| Crystal | Space group | Method | Bare intraband plasma frequency ħω_p [eV] | Minimum Drude plasma frequency over polarization directions [eV] | Lowest plasmon frequency [eV] | −ε′/ε″ (633 nm) | αs (opaque sample) [%] | Visible light transmission (VLT) through a 10 nm film [%] |
|---|---|---|---|---|---|---|---|---|
| Cu2BaGe2 | P4/nmm | r2SCAN meta-GGA | 5.13 | 3.48 | 12.33 | 0.64 | 40 | 48 |